DFT results

Compound  Symmetry  System  Functional  E_form [eV]
Ga2Ag2TeSe3  C2  Vac_Ag× defect, μ_Ag at the Ag-rich limit  r2SCAN+rVV10  0.49
RuZnO4  P2/c  Vac_O× defect, μ_O at the O-rich limit  r2SCAN+U  0.94
Sc4AsSe4  I4/m  Vac_Se× defect, μ_Se at the Se-rich limit  r2SCAN  4.41
LaAgAl2  Cmcm  neutral La vacancy, La-rich  r2SCAN  4.33
Sn5Ni6Y3  Immm  Vac_Ni× defect, μ_Ni at the Ni-rich limit  r2SCAN  0.65
MgZrN2  R-3m  neutral N vacancy, N-rich  r2SCAN  3.75
Ti3MgN4  Pm-3m  Vac_N× defect, μ_N at the N-rich limit  r2SCAN  2.94
InIrLi2  F-43m  Vac_In× defect, μ_In at the In-rich limit  r2SCAN  2.36
CaAlO(BO3)  Ccc2  neutral O vacancy, O-rich  r2SCAN  6.31
GeSi2O6  C2/c  neutral Ge vacancy, Ge-rich  r2SCAN  9.87
Cu2Mn3O8  C2/m  neutral O vacancy, O-rich  r2SCAN  2.89
LiCu3S3  R-3  neutral Cu vacancy, Cu-rich  r2SCAN  1.28